Calculated properties

ωB97M-V on a saddle from the learned potential OrbMol-v2 run on gas-phase insertion pathway from RuCl4 + SiF2 to Ru(SiClF2)Cl3 (remark: not checked against measurements; DFT didn't confirm this saddle; a ground state's spin is unsure) finished: electronic energy of the singlet transition state relative to the separated reactants = -9.7 kJ/mol